HISS gives hexagonal TiZrGe [P-62m] a computed band gap of 0.00 eV. DFT (PBEsol) gives triclinic BiIrSr$_2$O$_6$ [P-1] (remark: not the ground state) a bulk modulus of 129 GPa.